Calculated properties

Formula	Case	Functional	Remark	Stable charge across the gap of monolayer MoS2 [e]
O dangling bond (back-bonded to two Hf atoms) with added H near the amorphous HfO2/monolayer MoS2 interface	1.5 Å into the a-HfO2 from interface 2	HSE06+D3(BJ)	one site in one model; shallow levels aren't counted; a lower structure may be missing	0.00
O dangling bond (backed by one Si) with F in place of the O near the interface of amorphous SiO2 on monolayer MoS2	3.4 Å into the a-SiO2 from interface 2	HISS	one site in one model; shallow levels aren't counted	0.00